When La$_{2}$NiSi$_{3}$ [Pmm2] (with the lattice vectors of Sr$_{2}$NiSi$_{3}$) is calculated with WC, the average DOS within approximately ±0.2 eV of the Fermi level is 0.611 states/eV per atom.
We ran rev-vdW-DF2 on Hf$_{2}$TaNbN$_{4}$ [P3m1] and found that its average DOS within approximately ±0.2 eV of the Fermi level is 0.283 states/eV per atom.
When ZrIr2Zn [P4/mmm] (+1.5% biaxial strain in the (110) plane) is calculated with LDA, the average DOS within approximately ±0.2 eV of the Fermi level is 0.226 states/eV per atom, the average Fermi velocity is 5.817 10⁵ m/s, the E$_{strain}$ is 8.433 meV/atom and the mean in-plane normal stress in the tension-positive convention is 6.487 GPa.
We ran WC on MgPd2Zn3 [P6/mmm] and found that its average DOS within approximately ±0.2 eV of the Fermi level is 0.322 states/eV per atom.
We ran HSE on BaNiZnH$_{6}$ [P$\bar{6}$m2] and found that its average DOS within approximately ±0.2 eV of the Fermi level is 0.082 states/eV per atom.
When Ca2AuAl7 [P-4m2] is calculated with r²SCAN (remark: doubtful), the average DOS within approximately ±0.2 eV of the Fermi level is 0.170 states/eV per atom.
We ran GGA-PBEsol on Fe3MnCo2 [Cmmm] (remark: doubtful) and found that its average DOS within approximately ±0.2 eV of the Fermi level is 1.176 states/eV per atom, its spin polarization around the Fermi energy is 4.08 %, its G$_{H}$ is 145.7 GPa, its E$_{VRH}$ is 352.4 GPa, its largest on-site spin moment is 2.203 Bohr magnetons and its Poisson's ratio (Voigt–Reuss–Hill average) is 0.209.
When WRh [P4/nmm] (on the lattice of WAg) is calculated with GGA-PBEsol, the average DOS within approximately ±0.2 eV of the Fermi level is 1.010 states/eV per atom.
We ran r²SCAN on In$_{4}$BiSb$_{3}$ [I4mm] and found that its average DOS within approximately ±0.2 eV of the Fermi level is 0.311 states/eV per atom.
We ran r²SCAN on Y2ZnGa3 [P3m1] and found that its average DOS within approximately ±0.2 eV of the Fermi level is 0.468 states/eV per atom, its orientationally averaged unscreened plasma frequency is 4.057 eV, its Drude plasma frequency for light polarized in the basal plane is 4.144 eV, its unscreened plasma frequency along c is 3.876 eV, its direction-averaged ρλ is 16.41 10⁻¹⁶ Ω m² and its ρ$_{0λ}$ within the basal plane is 16.34 10⁻¹⁶ Ω m².
When ZrTi4C5 [I4/m] (on the lattice of TaTi4C5) is calculated with LDA, the average DOS within approximately ±0.2 eV of the Fermi level is 0.150 states/eV per atom.
We ran OFR2 on NiAs-type ScTe [P63/mmc] and found that its average DOS within approximately ±0.2 eV of the Fermi level is 0.781 states/eV per atom.
We ran HSE on MgVSi [P4/nmm] (pressure: 4 GPa) and found that its average DOS within approximately ±0.2 eV of the Fermi level is 0.416 states/eV per atom.
We ran mBEEF on antiperovskite tetramanganese nitride (pressure: 6 GPa) and found that its average DOS within approximately ±0.2 eV of the Fermi level is 0.886 states/eV per atom, its spin polarization around the Fermi energy is -61.59 % and its largest on-site spin moment is 3.883 Bohr magnetons. Experimentally, Mn4N (perovskite type, Pm-3m) at ambient pressure has an ordered moment of 0.9 μB (for Mn, Mn(f) site, antiparallel to Mn(e)).
When MnSi$_{4}$ [Im$\bar{3}$m] is calculated with HSE, the average DOS within approximately ±0.2 eV of the Fermi level is 0.382 states/eV per atom, the spin polarization around the Fermi energy is 19.56 % and the largest on-site spin moment is 2.664 Bohr magnetons.
When YTi2Rh3 [P4/mmm] is calculated with GGA-PBEsol, the average DOS within approximately ±0.2 eV of the Fermi level is 0.780 states/eV per atom, the G$_{H}$ is 51.87 GPa, the E$_{VRH}$ is 140.6 GPa, the stiffness matrix element C11 is 225.3 GPa, the stiffness matrix element C12 is 126.1 GPa and the stiffness matrix element C13 is 122.7 GPa.
We ran optB88-vdW on Ag$_{2}$ZnSn [I$\bar{4}$m2] and found that its average DOS within approximately ±0.2 eV of the Fermi level is 0.358 states/eV per atom and its average Fermi velocity is 9.764 10⁵ m/s.
We ran HSE on Mo$_{3}$Cu [Pm$\bar{3}$n] (with the lattice vectors of Mo$_{3}$Al) (remark: doubtful: the average over energy may be far from the value at the Fermi level itself, and can even change the other way) and found that its average DOS within approximately ±0.2 eV of the Fermi level is 0.709 states/eV per atom.
We ran GGA-PBEsol on Y$_{3}$Sb$_{2}$Te [P$\bar{3}$m1] and found that its average DOS within approximately ±0.2 eV of the Fermi level is 0.300 states/eV per atom, its G$_{H}$ is 38.18 GPa, its E$_{VRH}$ is 95.89 GPa, its stiffness matrix element C11 is 114.4 GPa, its stiffness matrix element C12 is 33.48 GPa and its stiffness matrix element C13 is 49.52 GPa.
We ran r²SCAN+SOC on ScTi$_{3}$ [P6$_{3}$/mmc] and found that its average DOS within approximately ±0.2 eV of the Fermi level is 0.939 states/eV per atom.
When V5Ge [Cmmm] (on the lattice of Nb5Ge) is calculated with LDA (VWN), the average DOS within approximately ±0.2 eV of the Fermi level is 1.355 states/eV per atom.
We ran GGA-PBEsol on TiAu4Zn3 [P4/mmm] and found that its average DOS within approximately ±0.2 eV of the Fermi level is 0.495 states/eV per atom, its G$_{H}$ is 25.00 GPa, its E$_{VRH}$ is 70.92 GPa, its stiffness matrix element C11 is 213.3 GPa, its stiffness matrix element C12 is 83.23 GPa and its stiffness matrix element C13 is 141.7 GPa.
When Pt$_{2}$AgCu$_{5}$ [P4/mmm] is calculated with HSE, the average DOS within approximately ±0.2 eV of the Fermi level is 0.283 states/eV per atom.
We ran LDA on LuAuGe [P6$_{3}$mc] and found that its average DOS within approximately ±0.2 eV of the Fermi level is 0.212 states/eV per atom.
When LaAgO$_{3}$ [R$\bar{3}$c] is calculated with r²SCAN, the average DOS within approximately ±0.2 eV of the Fermi level is 0.177 states/eV per atom.
We ran WC on Sc$_{3}$Ni$_{2}$Zn [P4/mmm] (-1.2% isotropic strain within the (100) plane) and found that its average DOS within approximately ±0.2 eV of the Fermi level is 0.643 states/eV per atom.
When NbNiGe [P4/nmm] is calculated with OFR2, the average DOS within approximately ±0.2 eV of the Fermi level is 0.838 states/eV per atom.
We ran rev-vdW-DF2 on TiAg$_{5}$ [P4/mmm] (with the lattice vectors of ZrAg$_{5}$) and found that its average DOS within approximately ±0.2 eV of the Fermi level is 0.625 states/eV per atom, its spin polarization around the Fermi energy is 1.27 % and its largest on-site spin moment is 0.762 Bohr magnetons.
When VPdSi [P6$_{3}$mc] (with the lattice vectors of VCoSi) is calculated with HSE, the average DOS within approximately ±0.2 eV of the Fermi level is 0.544 states/eV per atom.
We ran optPBE-vdW on VTiSn$_{2}$C$_{4}$ [P3m1] and found that its average DOS within approximately ±0.2 eV of the Fermi level is 0.390 states/eV per atom.
When Ti2SSeTe2 [Pm] is calculated with LDA+SOC, the average DOS within approximately ±0.2 eV of the Fermi level is 0.414 states/eV per atom.
We ran MS0 on CaZrSb$_{2}$ [R3m] and found that its average DOS within approximately ±0.2 eV of the Fermi level is 0.284 states/eV per atom and its average Fermi velocity is 5.661 10⁵ m/s.